Calculated properties

| Compound | Space group | System | Theory | Remark | Result |
|---|---|---|---|---|---|
| an adlayer of Al(CH3) on Al-terminated RuAl(100) | - | 1.07 nm² cell | rev-vdW-DF2 | - | work function at an adsorbate density of 0.9 nm⁻² 3.70 eV; mean Bader charge per adsorbate at 0.9 per nm² -0.54 e; work function at an adsorbate density of 4.7 nm⁻² 4.12 eV; mean Bader charge per adsorbate at 4.7 per nm² -0.04 e; work function at an adsorbate density of 6.5 nm⁻² 4.33 eV; mean Bader charge per adsorbate at 6.5 per nm² -0.01 e |
| an adlayer of CH3CH(CH2)CH3 on Al/Sc-terminated Al3Sc(111) | - | 1.16 nm² cell | rev-vdW-DF2 | - | work function at an adsorbate density of 0.9 nm⁻² 3.99 eV; mean Bader charge per adsorbate at 0.9 per nm² -0.74 e; work function at an adsorbate density of 1.7 nm⁻² 3.98 eV; mean Bader charge per adsorbate at 1.7 per nm² -0.77 e; work function at an adsorbate density of 2.6 nm⁻² 3.82 eV; mean Bader charge per adsorbate at 2.6 per nm² -0.77 e |
| an adlayer of atomic F on Ni-terminated δ-Ni2Si(100) (axes b < a < c) | - | 1.05 nm² cell | rev-vdW-DF2 | the surface itself rearranges; at best metastable in rev-vdW-DF2; may be far too high, as forms that rebuild the surface were set aside | work function at an adsorbate density of 13.4 nm⁻² 6.67 eV; mean Bader charge per adsorbate at 13.4 per nm² -0.82 e |
| adlayer of TiCp on Si-terminated C49-TiSi2(021) (axes a < c < b) | - | slab area 1.36 × 10⁻¹⁴ cm² per cell | rev-vdW-DF2 | at best metastable in rev-vdW-DF2; a forced packing, past saturation | work function at an adsorbate density of 5.2 nm⁻² 3.56 eV; mean Bader charge per adsorbate at 5.2 per nm² 0.47 e |
| an adlayer of atomic C on Ir(211) | - | 1.09 nm² cell | rev-vdW-DF2 | the surface itself rearranges; lies above a mixture of thinner and denser layers in rev-vdW-DF2 | work function at an adsorbate density of 9.1 nm⁻² 5.55 eV; mean Bader charge per adsorbate at 9.1 per nm² -0.50 e |
| elemental rhodium (Rh) | Fm-3m | free-standing 0.76 nm thick (100) film, 4-atomic-layer slab, ordered N adsorption on the top side at a coverage of 6.9 × 10¹⁴ atoms/cm² | RPBE on rescaled r²SCAN geometries | this method missed its lab check on elements' work functions | mean work function φ (upper and lower surfaces) 5.07 eV |
| adsorbed CH2CHCH2 on the (111) surface of platinum | - | slab area 1.29 × 10⁻¹⁴ cm² per cell | rev-vdW-DF2 | - | work function at an adsorbate density of 5.4 nm⁻² 4.21 eV; mean Bader charge per adsorbate at 5.4 per nm² -0.08 e; work function at an adsorbate density of 6.2 nm⁻² 4.24 eV; mean Bader charge per adsorbate at 6.2 per nm² -0.07 e |
| Si-terminated NiSi2(111) with an adlayer of CH2CHCH2 | - | slab area 1.15 × 10⁻¹⁴ cm² per cell | rev-vdW-DF2 | - | work function at an adsorbate density of 0.9 nm⁻² 4.25 eV; mean Bader charge per adsorbate at 0.9 per nm² -0.66 e; work function at an adsorbate density of 1.7 nm⁻² 4.11 eV; mean Bader charge per adsorbate at 1.7 per nm² -1.67 e; work function at an adsorbate density of 7.8 nm⁻² 4.03 eV; mean Bader charge per adsorbate at 7.8 per nm² -0.59 e |
| free-standing graphene with a six-atom hole (one ring) whose 6 rim atoms each carry one H | - | in-plane supercell, number of atoms = 72 | r²SCAN+rVV10 | - | work function 4.26 eV |
| an adlayer of CH3O on Mo/N-terminated β-Mo2N(001) | - | 1.08 nm² cell | rev-vdW-DF2 | - | work function at an adsorbate density of 9.3 nm⁻² 3.48 eV; mean Bader charge per adsorbate at 9.3 per nm² -0.51 e; work function at an adsorbate density of 11.1 nm⁻² 3.59 eV; mean Bader charge per adsorbate at 11.1 per nm² -0.47 e |
| single Co atom on free-standing graphene with a six-atom vacancy (one ring removed) whose 6 edge atoms are substituted by N | - | adsorption site, 66-atom periodic sheet | r²SCAN+rVV10 | - | work function on the adatom side of the sheet 4.01 eV |
| moly disilicide (MoSi2) | I4/mmm | free-standing 0.68 nm thick (110) film, 3-atomic-layer slab, ordered O adsorption on the top side at a coverage of 5.6 × 10¹⁴ atoms/cm² | PBEsol on rescaled r²SCAN geometries | this method missed its lab check on elements' work functions | mean work function φ (upper and lower surfaces) 4.50 eV |